1. potassium chloride KCl, P = 1 GPa: PBE calculated smallest direct gap 5.238 eV [expt.: KCl (Fm-3m) at ambient pressure: band gap = 8.7 eV (single crystal, direct)]